Simulation summary

According to r²SCAN+rVV10, C28H18Eu2N4O16S2 in P-1 has a volume per atom of 10.0 Å³ per atom.

According to r²SCAN+rVV10, trigonal SnHg3O2F6 in P-3m1 has a volume per atom of 17.4 Å³ per atom.